First-principles data

SevenNet-0 (machine-learned potential) run on LaSc₂BiO₆ in R32 finished: lowest optical phonon at the zone centre (negative if imaginary) = -128.2 cm⁻¹
GGA-PBE run on Ca₃BiNbO₇ in I4mm finished: volume = 17.3 Å³/atom
GGA-PBE run on PrCuO2 in R-3m, -2% uniaxial strain along [1-100] finished: lattice constant c = 17.20 Å, density = 5.698 g/cm³, mean distance to the nearest neighbour = 1.960 Å, shortest distance from O to its first shell of neighbours = 1.823 Å, longest distance from O to its first shell of neighbours = 1.823 Å, mean transverse strain = 0.652 % [measured: unstrained PrCuO2 (delafossite, R-3m): a = 3.752, c = 17.086 Å]
HSE run on Ba2MnMoO6 in Fm-3m, +4.5% biaxial strain in the (001) plane, other dimensions held (remark: doubtful: the step to a band edge, which was taken from another method's bands, may not hold here) finished: calculated band gap = 1.41 eV
r²SCAN run on TiAl₃O₆ in R3 (remark: doubtful: it includes the strain energy of another functional's geometry) finished: formation energy = -3.23 eV/atom
PET-OMat-S (machine-learned potential) run on CdHg2Zn5Te8 in Pm finished: formation energy = -0.38 eV/atom
MACE-MPA-0 (machine-learned potential) run on Ba₃HfTi₂O₉ in P4mm, -1% uniaxial strain along [001] (remark: doubtful) finished: volume = 13.7 Å³/atom
r²SCAN run on TiNbRu2 in Fm-3m finished: Poisson's ratio (Hill average) = 0.352, longitudinal speed of sound in a polycrystal = 6.073 km/s, transverse speed of sound in a polycrystal = 2.899 km/s, elastic Debye temperature = 392.4 K
GGA-PBEsol run on VMoN2 in P-3m1, +1.5% biaxial strain in the (0001) plane finished: density of states within about 0.2 eV of the Fermi level = 0.480 states/eV per atom, mean Fermi velocity = 4.808 10⁵ m/s, energy relative to the unstrained cell = 9.033 meV/atom, mean in-plane stress, positive in tension = 10.29 GPa
GGA-PBE run on SnSi₅C₆ in Cm, -0.75% uniaxial strain along [001] finished: volume = 11.3 Å³/atom
SCAN run on RuCo₂Ni in P4/mmm finished: density of states within about 0.2 eV of the Fermi level = 0.827 states/eV per atom, mean Fermi velocity = 3.265 10⁵ m/s, spin polarisation near the Fermi level = -25.56 %, largest spin moment on one atom = 1.948 μB
r²SCAN run on Zr₈Al₄CN₃ in P3̄m1 finished: calculated band gap = 0.00 eV